{"formula": "cubic Cu4ZnNb", "sg": "F-43m", "xc": "MS1", "enthalpy of formation [eV per atom]": 0.07}